## Au1 Cl4 K1 (P21/c, no. 14), point defect Pt_Au (site 2 of 2), 1 in 4
PBEsol results
remark: doubtful: it includes the strain energy of another functional's geometry
substitution energy: 0.25 eV

## HfZrTiN$_{3}$ (hafnium zirconium titanium nitride) (No. 156), $\mathrm{F_{N}}$ (next to 3 Ti and 3 Zr), 1 out of 12
LAK results
remark: doubtful: it includes the strain energy of another functional's geometry
substitution energy: -0.11 eV

## ordered In$_{0.5}$Ga$_{0.5}$S$_{0.5}$Se$_{0.5}$, $\mathrm{As_{S}}$ in a sheet, 1 out of 9
PBE results
remark: doubtful
substitution energy: 1.47 eV

## Hf$_{2}$ZrC$_{3}$ (hafnium zirconium carbide) (No. 164), $\mathrm{Cl_{C}}$ (next to 3 Hf and 3 Zr), 1 out of 12
revPBE results
remark: doubtful: it includes the strain energy of another functional's geometry
substitution energy: 1.01 eV

## PbZnS$_{2}$ (lead zinc sulfide) (No. 160), $\mathrm{F_{S}}$ (3-fold site), 1 out of 14
SevenNet-l3i5 (machine-learned potential) results
remark: doubtful: it includes the strain energy of another functional's geometry
substitution energy: -1.52 eV

## ordered Ga$_{0.6}$Al$_{0.4}$As (No. 8), $\mathrm{Fe_{Ga}}$ (site 1 of 3), 1 out of 9
PBEsol results
remark: doubtful
substitution energy: 1.88 eV

## ordered CuGa$_{0.5}$In$_{0.5}$O$_{2}$ (No. 164), $\mathrm{Zn_{In}}$, 1 out of 4
MACE-MPA-0 (machine-learned potential) results
substitution energy: 0.43 eV

## HfNb$_{2}$CN$_{2}$ (No. 164), $\mathrm{Na_{Hf}}$, 1 out of 4
PBEsol results
substitution energy: 1.81 eV

## Sc$_{2}$Ge$_{2}$Te$_{5}$ (No. 164), $\mathrm{I_{Te}}$ (next to 3 Sc), 1 out of 20
rev-vdW-DF2 results
substitution energy: -0.32 eV

## intermetallic PtNiAl$_{3}$ (No. 8), $\mathrm{Zn_{Al}}$ (next to 6 Al, 2 Ni and 3 Pt), 1-in-18 doping, with -0.5% equibiaxial strain parallel to (11$\bar{2}$0)
r2SCAN results
remark: doubtful: it includes the strain energy of another functional's geometry
substitution energy: 0.95 eV

## Ga$_{3}$As$_{2}$Sb (No. 156), $\mathrm{Si_{Sb}}$ (site 2 of 2), 1 out of 6
PBE results
substitution energy: 0.47 eV

## zinc-blende SiGe (F-43m), Bi substituting for Si, 1 in 16
MACE-MPA-0 (machine-learned potential) results
substitution energy: 0.93 eV

## CdZn$_{2}$S$_{2}$Se (No. 156), $\mathrm{Al_{Zn}}$ (next to 3 S and 1 Se), 1 out of 8
MACE-MPA-0 (machine-learned potential) results
substitution energy: 0.06 eV

## ScAl5N6 (C2/m), S substituting for N (site 2 of 2), 1 in 18
PET-OMat-S (machine-learned potential) results
substitution energy: 3.56 eV

## InGa$_{2}$PAs$_{2}$ (No. 156), $\mathrm{Cd_{Ga}}$ (next to 1 As and 3 P), 1 out of 8
BLYP results
remark: doubtful: it includes the strain energy of another functional's geometry
substitution energy: 0.70 eV

## MgSiN$_{2}$ (No. 166), $\mathrm{Au_{Mg}}$, 1 out of 7
PBEsol results
substitution energy: 6.67 eV

## intermetallic TiMoAl$_{6}$ (No. 12), $\mathrm{Sn_{Al}}$ (next to 8 Al, 3 Mo and 1 Ti), 1 out of 18
PBEsol results
substitution energy: 0.98 eV

## C15 ScAl2 (Fd-3m), Hf substituting for Sc, 1 in 8
PBEsol results
substitution energy: 0.14 eV

## NaLuS$_{2}$ (sodium lutetium sulfide) (No. 166), $\mathrm{Cd_{Na}}$, 1 out of 7
PBE results
substitution energy: 2.73 eV

## ordered W$_{0.75}$Mo$_{0.25}$SeTe (No. 156), $\mathrm{P_{Se}}$ (site 3 of 4), 1 out of 12
MACE-MPA-0+D3(BJ) (machine-learned potential) results
substitution energy: 0.97 eV

## intermetallic Pt$_{3}$Hg (No. 221), $\mathrm{Zn_{Hg}}$, 1 out of 8
r2SCAN results
substitution energy: -1.53 eV

## intermetallic Zr$_{3}$Tl (No. 223), $\mathrm{Ga_{Tl}}$, 1 out of 8
PET-OMAD-S (machine-learned potential) results
substitution energy: -0.67 eV

## delafossite CuInO$_{2}$, $\mathrm{Mg_{In}}$, 1 out of 7
PET-OMat-S (machine-learned potential) results
substitution energy: -2.01 eV

## GeSi$_{4}$C (No. 156), $\mathrm{Bi_{Ge}}$, 1 out of 4
r2SCAN results
substitution energy: 2.64 eV